Computed values

When Ti2SiO6 in C2 (-3% uniaxial strain along [001]) is calculated with r2SCAN meta-GGA, the hole mass (harmonic mean over directions) is 2.071 m_e. When trigonal Ga3B3N5As in P3m1 (under biaxial strain of -0.8% in the (0001) plane) is calculated with DFT-LDA (remark: doubtful), the density of states within about 0.4 eV of the Fermi level is 0.114 states/eV per atom. We ran PBE+D3(BJ) on CuGaCl2Br2 in Cm (remark: doubtful) and found that its hole mass (harmonic mean over directions) is 2.638 m_e. When monoclinic ordered W0.5Mo1.5N in C2/m is calculated with DFT (PBE), the density of states within about 0.4 eV of the Fermi level is 0.576 states/eV per atom. When tetragonal CuGe2 (copper germanide) in I4/mcm (Fmmm symmetry prior to relaxation) is calculated with LAK, the density of states within about 0.2 eV of the Fermi level is 0.330 states/eV per atom. We ran DFT (PBE) on CsRb in P4/mmm (-1.2% biaxial strain in the (001) plane) (remark: without LO-TO splitting) and found that its highest zone-center phonon frequency is 44 cm-1. When K2CuAs in Cmcm (at 1.5 GPa) is calculated with DFT (PBE), the mean electron effective mass is 0.39 m_e. We ran MACE-MPA-0 (machine-learned potential) on orthorhombic ZrTa3Si4 (zirconium tantalum silicide) in Pmm2 (remark: doubtful: it relaxed to a cell whose proportions differ from the given one's by over 8%; without LO-TO splitting) and found that its highest zone-center phonon frequency is 353 cm-1. When Si8C7Ge in Pm (+1.2% uniaxial strain along [001]) is calculated with r2SCAN meta-GGA, the density of states within about 0.4 eV of the Fermi level is 0.066 states/eV per atom, the energy relative to the unstrained cell is 2.079 meV/atom and the uniaxial stress, positive in tension is 4.866 GPa. When tetragonal SrHfB4C4 in P4/m is calculated with PET-OMAD-S (machine-learned potential), the volume is 10 Å³/atom. We ran r2SCAN meta-GGA on Hf5GaSn3 in P63/mcm (-1% uniaxial strain along [1-100]) and found that its density of states within about 0.4 eV of the Fermi level is 0.507 states/eV per atom. When orthorhombic AlB7P8 in Imm2 is calculated with LAK (remark: doubtful: it includes the strain energy of another functional's geometry), the formation energy is 0.1 eV/atom.